Calculated properties

- TiSi2O6 in the amorphous state, one Ar atom, at one cell's lowest site, centred 3.23 Å from the nearest atom of the undisturbed glass, closest contact Ar to O 3.25 Å: rev-vdW-DF2 on r²SCAN+rVV10 geometries (remark: not checked against measurements; a learned potential made the glass) solution energy (from the free gas, negative if bound) -0.24 eV
- Ti5Si3 (#193), Zr substituting for Ti, the lowest of the inequivalent sites, rich limits set by the pure elements or spontaneous vacancies, ignoring other compounds: optB86b-vdW on r²SCAN geometries (remark: not checked against measurements) solution energy (Ti-rich, Zr from bulk Zr) -0.12 eV, solution energy (Si-rich, Zr from bulk Zr) -1.36 eV
- TiSi2 (Cmcm), Zn on Ti's site: DFT-r2SCAN (remark: not checked against measurements) solution energy (against bulk Zn and bulk Ti) 4.34 eV
- Al2Pt (#225), Re substituting for Pt, rich limits set by the pure elements or spontaneous vacancies, ignoring other compounds: optB86b-vdW on r²SCAN geometries (remark: not checked against measurements) solution energy (Pt-rich, Re from bulk Re) 3.41 eV, solution energy (Al-rich, Re from bulk Re) 0.76 eV
- Ni2Si (#62), Ta substituting for Ni, the lowest of the inequivalent sites, rich limits set by the pure elements or spontaneous vacancies, ignoring other compounds: optB86b-vdW on r²SCAN geometries (remark: not checked against measurements) solution energy (Ni-rich, Ta from bulk Ta) 1.10 eV, solution energy (Si-rich, Ta from bulk Ta) 0.29 eV
- VSi2 (#180), N at a vacancy trap on the Si sublattice, N next to 1 Si and 3 V, including the vacancy's formation, N taken from N2 gas, removed Si referred to the pure element: r²SCAN+rVV10 on rescaled r²SCAN geometries (remark: not checked against measurements) solution energy (without zero-point energy) 2.53 eV, solution energy (with zero-point energy from r2SCAN) 2.54 eV
- AlSc (#221), Ti substituting for Sc: RPBE on r²SCAN geometries (remark: not checked against measurements) solution energy (against bulk Ti and bulk Sc) 0.54 eV
- added Sb atom in a-La2O3, charge +2, Fermi level at mid-gap, mean over cells' lowest sites: HSE06 on r²SCAN geometries (remark: not checked against measurements; a learned potential made the glass; the glass settled further in some cells; this method may prefer other sites) solution energy (against a free Sb atom) -2.50 eV
- an extra Sn atom in amorphous TaB2, relaxed from the largest voids, mean over sites: DFT-r2SCAN (remark: not checked against measurements; a learned potential made the glass) solution energy (against bulk Sn) 3.95 eV
- GeS2 in the amorphous state, one CO molecule, at one cell's lowest site, centred 3.59 Å from the nearest atom of the undisturbed glass, closest contact O to S 3.32 Å: rev-vdW-DF2 on r²SCAN+rVV10 geometries (remark: not checked against measurements; a learned potential made the glass) solution energy (from the free gas, negative if bound) -0.28 eV
- TiSi (#62), Ag substituting for Ti, rich limits set by the pure elements or spontaneous vacancies, ignoring other compounds: RPBE on r²SCAN geometries (remark: not checked against measurements) solution energy (Ti-rich, Ag from bulk Ag) 3.25 eV, solution energy (Si-rich, Ag from bulk Ag) 1.77 eV
- AlOs (#221), Re substituting for Al: optB86b-vdW on r²SCAN geometries (remark: not checked against measurements) solution energy (against bulk Re and bulk Al) 1.01 eV
- TaN (#189), S interstitial, most stable site, S taken from H2S with release of H2: PBEsol on rescaled r²SCAN geometries (remark: not checked against measurements; the small cell strains the interstitial, raising its energy) solution energy (without zero-point energy) 4.49 eV, solution energy (with zero-point energy from r2SCAN) 4.44 eV
- TiB2 (#191), Ga substituting for Ti, rich limits set by the pure elements or spontaneous vacancies, ignoring other compounds: PBEsol on r²SCAN geometries (remark: not checked against measurements; may not be converged with the cell's size) solution energy (Ti-rich, Ga from bulk Ga) 5.51 eV, solution energy (B-rich, Ga from bulk Ga) 2.12 eV
- VN (#187), Sc substituting for vanadium, rich limits set by the pure elements or spontaneous vacancies, ignoring other compounds: DFT-r2SCAN (remark: not checked against measurements) solution energy (V-rich, Sc from bulk Sc) 1.14 eV, solution energy (N-rich, Sc from bulk Sc) -1.56 eV
- Mo3Si (#223), Ca substituting for Si, rich limits set by the pure elements or spontaneous vacancies, ignoring other compounds: DFT-r2SCAN (remark: not checked against measurements) solution energy (Mo-rich, Ca from bulk Ca) 4.00 eV, solution energy (Si-rich, Ca from bulk Ca) 5.32 eV
- TiRu (#221), Ga substituting for Ti: PBEsol on r²SCAN geometries (remark: not checked against measurements) solution energy (against bulk Ga and bulk Ti) 0.15 eV
- added Rh atom in a-Zn2SiO4, charge +3, Fermi level at mid-gap, mean over cells' lowest sites: PBEsol on r²SCAN geometries (remark: not checked against measurements; a learned potential made the glass) solution energy (against bulk Rh) 2.16 eV, solution energy (against a free Rh atom) -4.51 eV
- Ir (Fm-3m), Cd on Ir's site: DFT-r2SCAN (remark: not checked against measurements) solution energy (against bulk Cd) 1.05 eV
- added Fe atom in a-HfO2, charge +1, Fermi level at mid-gap, mean over cells' lowest sites: DFT-r2SCAN (remark: not checked against measurements; a learned potential made the glass; the glass settled further in some cells) solution energy (against bulk Fe) 1.13 eV, solution energy (against a free Fe atom) -3.49 eV
- Ta4N5 (#87), Hf substituting for Ta, rich limits set by the pure elements or spontaneous vacancies, ignoring other compounds: DFT-r2SCAN (remark: not checked against measurements) solution energy (Ta-rich, Hf from bulk Hf) -1.47 eV, solution energy (N-rich, Hf from bulk Hf) -3.43 eV
- Ta (#229), substitutional Sb atom: RPBE on r²SCAN geometries (remark: not checked against measurements) solution energy (against bulk Sb) -0.14 eV
- WC (#187), B at a vacancy trap on the C sublattice, B next to 6 W and 2 C, including the vacancy's formation, B taken from α-rhombohedral B, removed C referred to the pure element: DFT-r2SCAN (remark: not checked against measurements) solution energy (without zero-point energy) 0.80 eV
- TaC (Fm-3m), V on Ta's site, rich limits set by the pure elements or spontaneous vacancies, ignoring other compounds: DFT-r2SCAN (remark: not checked against measurements) solution energy (Ta-rich, V from bulk V) -0.51 eV, solution energy (C-rich, V from bulk V) -1.14 eV
- Nb4N3 (#139), B at a vacancy trap on the N sublattice, the lowest of the inequivalent N sites, B next to 6 Nb, including the vacancy's formation, B taken from B2H6 with release of H2, removed N referred to the pure element: RPBE on rescaled r²SCAN geometries (remark: not checked against measurements; a site further from the vacancy may bind it more) solution energy (without zero-point energy) 1.13 eV, solution energy (with zero-point energy from r2SCAN) 0.83 eV
- an extra Au atom in amorphous WN, relaxed from the largest voids, mean over sites: PBEsol on r²SCAN geometries (remark: not checked against measurements; a learned potential made the glass; an estimate, as the glass settled further at some sites) solution energy (against bulk Au) 0.97 eV
- GeSe2 in the amorphous state, one CH4 molecule, at one cell's lowest site, centred 1.9 Å from the nearest atom of the undisturbed glass, closest contact H to Se 2.99 Å: PBE0-D3(BJ) on r²SCAN+rVV10 geometries (remark: not checked against measurements; a learned potential made the glass; counted from a lower form of the glass) solution energy (from the free gas, negative if bound) -0.30 eV
- an extra Hf atom in hydrogenated amorphous silicon nitride (SiN:H) with 20% H, charge 0, mean over cells' lowest sites: DD-PBE0 on r²SCAN geometries (remark: not checked against measurements; the glass is a bond-switching model; the glass settled further in some cells) solution energy (against a free Hf atom) -6.80 eV
- NbB2 (#191), Sc substituting for Nb: optB86b-vdW on r²SCAN geometries (remark: not checked against measurements) solution energy (against bulk Sc and bulk Nb) -1.49 eV
- Y2Si2O7 in the amorphous state, one H2 molecule, at one cell's lowest site, centred 2.44 Å from the nearest atom of the undisturbed glass, closest contact H to O 2.24 Å: r²SCAN+rVV10 (remark: not checked against measurements; a learned potential made the glass) solution energy (from the free gas, negative if bound) -0.12 eV, zero-point correction to the solution energy 0.14 eV
- Si52N56H16 supercell representing Si-rich amorphous SiN:H with 13 at% H, one NH3 molecule, at one cell's lowest site, centred 1.14 Å from the nearest atom of the undisturbed glass, closest contact H to N 1.72 Å: r²SCAN+rVV10 (remark: not checked against measurements; the glass is a bond-switching model; bonds of the glass change; for the intact gas, which may also react with the glass) solution energy (from the free gas, negative if bound) 1.79 eV, zero-point correction to the solution energy 0.13 eV
- Ta4N3 (#139), Si substituting for N, vacancy-ordered rock-salt structure, the lowest of the inequivalent sites: RPBE on r²SCAN geometries (remark: not checked against measurements) solution energy (against bulk Si and N2) 4.73 eV